DFT results

## hexagonal GaN, Ti interstitial defect, charge +2, spin 1, about C3v symmetry, nucleus: Ga with 4 N at 1.93 to 2.00 Å, 3.94 Å from the atom with the most spin, mean of 3 alike
HSE06 hybrid DFT results
⁶⁹Ga quadrupolar coupling constant C$_{Q}$: 15.5 MHz
η$_{Q}$: 0.13
atomic spin population (Voronoi partitioning): 0.001 electrons
atomic p spin population ρ$_{p}$ (PAW sphere): -0.001 electrons
d-orbital spin population in the atom's PAW sphere: 0.001 electrons

## multilayer WSe$_{2}$ (layers: 5, stacking: AbA BaB AcA CbC BcB), sites lettered from the bottom, anions in capitals
r2SCAN+rVV10 results
interplanar spacing across the van der Waals gap between layers 1 and 2 from the bottom: 3.267 Å
interplanar spacing across the van der Waals gap between layers 2 and 3 from the bottom: 3.274 Å
interplanar spacing across the van der Waals gap between layers 3 and 4 from the bottom: 3.272 Å
interplanar spacing across the van der Waals gap between layers 4 and 5 from the bottom: 3.266 Å